Calculated properties

| compound | system | method | remark | mean length of the stretching bonds [Å] |
|---|---|---|---|---|
| α-cristobalite SiO$_2$(101) surface with 4.9 single silanol groups per nm² | band of the antisymmetric Ga-C stretch of CH3 bonded to Ga (2 modes per cell) at the reacting site after the step Hf-O-H* + GaMe3 → Hf-O-GaMe2* + CH4 (earlier: HfCl4 binds at O-H and loses Cl as HCl, then H2O replaces the grafted group's Cl with OH, releasing HCl (three times)), 1.6 nm² surface cell | PBEsol | the product may have lower forms | 1.945 |